Calculations on the reaction TaCl5(g) + 2 SiCl4(g) + 13/2 H2(g) → TaSi2(s) + 13 HCl(g) with ωB97M(2) with measured sublimation enthalpies and rev-vdW-DF2's formation energy of the solid (remark: the same calculation in ωB97M-V missed its lab check) yield a ΔH(298 K) of reaction of 8.13 eV.
Calculations on gaseous SeF (name: selenium monofluoride) with binary-encounter-Bethe (BEB) theory on Hartree-Fock orbitals with an ωB97M-V threshold (remark: not checked against measurements) yield a total electron ionization cross section at 70 eV of 4.60 Å², a total electron ionization cross section at 100 eV of 4.52 Å², a total electron ionization cross section at 200 eV of 3.67 Å², a total electron ionization cross section at 500 eV of 2.21 Å² and a total electron ionization cross section at 1000 eV of 1.35 Å².
With GGA-PBEsol, we obtain for interstitial vanadium diffusion in 4H-silicon carbide (space group P6_3mc, No. 186) (path: the lowest for long-range travel within one plane, charge +2) (remark: the supercell may bias an open shell's anisotropy; not checked against measurements) a rate of change of the diffusion barrier with equibiaxial tensile strain in the (001) plane of 54 meV/%, a min. dE_m/dε over orientations (uniaxial stress ∥ [100], tensile ε > 0) of -25 meV/% and a (∂Em/∂ε)_max over orientations, uniaxial stress along [100], tension positive of 66 meV/%.
With binary-encounter-Bethe (BEB) theory on Hartree-Fock orbitals with an ωB97M-V threshold, we obtain for gaseous pyrrolidine (remark: not checked against measurements) an ionization rate constant Kiz for Maxwellian electrons at Te = 2 eV of 2.7e-16 m³/s, an ionization rate constant Kiz for Maxwellian electrons at Te = 3 eV of 2.2e-15 m³/s, an ionization rate constant Kiz for Maxwellian electrons at Te = 5 eV of 1.5e-14 m³/s and an ionization rate constant Kiz for Maxwellian electrons at Te = 10 eV of 8e-14 m³/s.
Calculations on a defect pair of a C dopant on an O site and a C dopant on an Al site in sapphire (alumina) (defect charge -1, C1 point symmetry) with RPBE at r²SCAN's lattice yield a length of the defect's C-C bond of 1.325 Å.
With PBEsol on r²SCAN+rVV10 geometries, we obtain for SrTiO3 in the perovskite structure with 1 Sc and 1 F substituting for Ti and O, respectively, per 4 f.u. (lowest-energy config. found, stress = 0, SG P1, pseudocubic a ≤ b ≤ c) (remark: not checked against measurements) an avg. Sr Born effective charge (BEC, aa component) of 2.45 e, an average Born effective charge of Sr along the b axis of 2.59 e, a ⟨Z*cc⟩ of Sr of 2.55 e, an avg. Ti Born effective charge (BEC, aa component) of 6.74 e, an average Born effective charge of Ti along the b axis of 5.93 e and a ⟨Z*cc⟩ of Ti of 6.41 e.
With r²SCAN ΔSCF on r²SCAN+rVV10 geometries, we obtain for a C atom (in C2H3O2; bonded to 2 O and C) of reacted acetic acid (split into C2H3O2 (on In and Zn) and H (on O)) on bare, unpassivated amorphous InGaZnO4 (adsorbate coverage of 0.86 per nm²) (remark: its lab check passed, but had no case like this; one small patch, and a learned potential made the glass; other products may be lower; less sure, as electrons probably drifted into a level that the hole pulls down) a C 1s core ionization energy (relative to the vacuum level of the surface with no adsorbate, calibrated using one experimental peak) of 294.73 eV.
With GGA-PBEsol, we obtain for randomly placed Hf atoms on Si sites in HfSi2 (space group Cmcm) (5.9 per 100 lattice sites, or 9% of the Si sites) (remark: many defects may have changed form on relaxing; a cell changed shape, which a film might not allow) a typical nearest-neighbour Hf–Hf separation of 2.91 Å, a typical shortest Hf–Si distance for each Hf atom of 2.66 Å and a typical nearest-neighbour Si–Si separation of 2.48 Å.
With r²SCAN+rVV10, we obtain for the reaction Si-H + HF → Si-F + H2 of one molecule with one Si-H bond in a-SiCN:H with 21 at.% H (modeled as Si46N32C26H28) (scissile bond 1.49 Å, one site picked for a low-lying TS, Si reaction center bound to 1 H, 1 N and 2 C, departing H bound to 1 Si) (remark: the glass is a bond-switching model; other bonds change too; this glass's gap and easiest reactions may be those of defects; the highest of 2 saddles; a higher saddle may lie on the way) a zero-point energy correction to the transition-state energy relative to the free gas and the empty glass of -0.04 eV.
With r²SCAN, we obtain for the jump of one host Mo atom into a neighboring Mo vacancy in Mo3Al (space group Pm-3n) (3.03 Å jump with fractional vector -0.25, 0.5, -0.25) (remark: not checked against measurements) a migration barrier of 3.50 eV.
Calculations on the reaction Ga* + F* + CH4(g) → Ga(CH3)* + HF(g) at a top Ga atom (originally bonded to 3 F and 2 O) on fluorinated β-Ga2O3(010) with 11.6×10¹⁴ F/cm² (1.37 nm² surface cell) with rev-vdW-DF2//r²SCAN+rVV10 (remark: not checked against measurements; the surface is metastable, as it has a lower form) yield a ligand-uptake reaction energy of 0.76 eV.
With r²SCAN+rVV10, we obtain for silicon adatom on free-standing monolayer hexagonal BN (remark: such values missed their lab check) a (+/2+) charge transition level above the VBM of -1.63 eV, a vacuum-referenced (+2/+1) charge transition level of -7.67 eV, a (0/+) charge transition level above the VBM of 0.73 eV, a vacuum-referenced (+1/0) charge transition level of -5.31 eV, a (−/0) charge transition level above the VBM of 4.23 eV and a vacuum-referenced (0/-1) charge transition level of -1.82 eV.
Calculations on an isolated pair of neutral Ar and Hg atoms (lowest electronic state found, spin-unrestricted) with scalar-relativistic r²SCAN yield a difference between the numbers of majority- and minority-spin electrons at 1.3 Å of 0.00, a difference between the numbers of majority- and minority-spin electrons at 1.4 Å of 0.00, a difference between the numbers of majority- and minority-spin electrons at 1.5 Å of 0.00, a difference between the numbers of majority- and minority-spin electrons at 1.6 Å of 0.00, a difference between the numbers of majority- and minority-spin electrons at 1.8 Å of 0.00 and a difference between the numbers of majority- and minority-spin electrons at 2 Å of 0.00.
With r²SCAN on HSE06 geometries, we obtain for interstitial Os in diamond cubic silicon (charge -1, spin 1/2, about D2d symmetry, nucleus: Si with 4 Si at 2.35 to 2.36 Å, 4.49 Å from the atom with the most spin, mean of 8 alike) an atomic spin population (Voronoi partitioning) of 0.011 electrons.
With RPBE, we obtain for a single Ir adatom atop a coherently strained Pt monolayer on Ir(111) (remark: the same calculation in r2SCAN+rVV10 missed its lab check on metal adatoms; functionals disagree on its spin; the added element's arrangement is assumed) an adatom adsorption energy, E_ads = E(slab+atom) − E(slab) − E(atom) of -3.642 eV.
Calculations on the surface reaction CoCl2(ads) + SiCl3(ads) → CoCl(ads) + SiCl4(ads) on Co/Si-terminated CoSi(100) with r²SCAN+rVV10//rev-vdW-DF2 (remark: this method puts whole depositions too far uphill; the energy of spin polarization is rev-vdW-DF2's; the slab's lower magnetic state isn't used) yield an energy change of the surface reaction, each species adsorbed on its own of 1.81 eV.
Calculations on O trapped at a vacancy of Si in RhSi (rhodium silicide) (space group Pnma, No. 62) with r²SCAN (remark: not checked against measurements) yield a base-10 logarithm of the number of vacancies per host atom needed to bind half of the oxygen atoms at 100 °C of -24.6, a base-10 logarithm of the number of vacancies per host atom needed to bind half of the oxygen atoms at 400 °C of -13.8 and a base-10 logarithm of the number of vacancies per host atom needed to bind half of the oxygen atoms at 800 °C of -8.8.
With RPBE + a wind-force scattering model, we obtain for the jump of one solute Mg atom into a neighboring Ru vacancy in Ru (space group P63/mmc) (2.7 Å jump with fractional vector 1, 1, 0) (remark: the same calculation in r2SCAN missed its lab check; its sign is often wrong in transition metals) an electromigration wind-force coefficient K, Z*_wind × ρ, with j parallel to the jump vector (negative = force in the direction of electron flow) of 36 micro-ohm cm.
With r²SCAN, we obtain for Ru on Al's site at the antiphase boundary on (110) in IrAl (space group Pm-3m, No. 221) (1/2[1-11] translation, with the structure then moved off ideal parallel to the fault plane) a QTAIM charge of Ru in the site adjacent to the fault plane of -0.01 e, a nearest-neighbour distance of Ru at the site closest to the fault plane of 2.539 Å, a Bader charge of Ru far from the fault of 0.02 e, a distance between Ru and its closest neighboring atom, far from the fault of 2.639 Å and a defect relaxation volume away from the fault, in the bulk-like region of 2.8 Å^3.
Calculations on the gas-phase dissociative ionization e⁻ + Ga(MeCp) → Ga⁺ + MeCp + 2 e⁻ with B2GP-PLYP-D3(BJ)//ωB97X-D3(BJ) (remark: not checked against measurements) yield a 0 K thermochemical threshold energy of 9.58 eV.
Calculations on BCl3 adsorbed on the clean Cu(100) surface (molecular adsorption, coverage 0.99 nm⁻²) with r²SCAN+rVV10 yield a shortest interfacial Cl-Cu bond, adsorbate Cl to substrate Cu of 2.49 Å, a shortest interfacial B-Cu bond, adsorbate B to substrate Cu of 2.17 Å and a maximum adsorption-induced B–Cl bond length change of 0.180 Å.
With LDA, we obtain for (Y, Cl) co-doped rutile TiO2 with 1 Y replacing Ti and 1 Cl replacing O in 8 formula units (lowest-energy config. found, zero-stress cell, s.g. Cm, ideal-rutile axes a ≤ b, monodomain, const. strain, 0 K) (remark: the same calculation in r2SCAN+rVV10 missed its lab check; the cell is polar, so this may be a frozen ferroelectric's response; undoped rutile TiO2 comes out much too soft) a relative permittivity εr in the a direction from the D–E chord between ±1 MV/cm of 66.5, an induced polarization along the a axis at 1 MV/cm for the stiffer field polarity of 5.78 μC/cm2, an ESD at 1 MV/cm along a (stiffer bias polarity) of 2.84 J/cm³, a polarization change ΔP along a under 1 MV/cm applied in the dielectrically softer sense of 5.82 μC/cm2 and an energy-storage density W at E = 1 MV/cm (E ∥ a, softer sense) of 2.81 J/cm³.
Calculations on an individual W ad-atom on W(110) whose topmost layer has one in four atoms replaced by Mn with transition-state theory on PBEsol (remark: not checked against measurements; the added element's arrangement is assumed; the prefactor is assumed, and may be tenfold off) yield a rate constant kex(25 °C) per path for exchange with a surface atom of 1.1e-20 s⁻¹, a rate constant kex(100 °C) per path for exchange with a surface atom of 3.3e-14 s⁻¹, a rate constant kex(250 °C) per path for exchange with a surface atom of 8.3e-07 s⁻¹ and a rate constant kex(400 °C) per path for exchange with a surface atom of 0.011 s⁻¹.
Calculations on Li2PtIn (space group F-43m, No. 216) with r²SCAN with spin–orbit coupling + Boltzmann transport (remark: the same calculation in r2SCAN missed its lab check) yield an EMFP at 295 K (ρλ product / phonon-limited resistivity) of 10.3 nm and an electronic mean free path at 295 K, weighted by contribution to the current of 10.9 nm.